DFT results

Crystal	Symmetry	Theory	Result
ZrTiSiGe	Pm	DFT (LDA)	heat of formation -0.84 eV per atom
Ta2VC3	P-3m1	MACE-MPA-0 (machine-learned potential)	volume per atom 10.5 Å³/atom